We ran GGA-PBEsol on Co3MoNb3 (P6mm, no. 183) (remark: doubtful) and found that its E_mix (ref. Mo4Co3 and Nb4Co3, both P6/mmm) is -38.15 meV/atom.